{"compound": "orthorhombic Ti2ZnGa3", "space_group": "No. 65", "method": "r²SCAN", "volume [Å³/atom]": 15}
{"compound": "triclinic Ca13Nb3Si8O36", "space_group": "No. 1", "method": "r²SCAN", "volume [Å³/atom]": 13}
{"compound": "tetragonal CdAs2", "space_group": "No. 98", "method": "HSE", "volume [Å³/atom]": 26}
{"compound": "Mg3HgTe4", "space_group": "P-43m", "method": "r²SCAN", "volume [Å³/atom]": 34}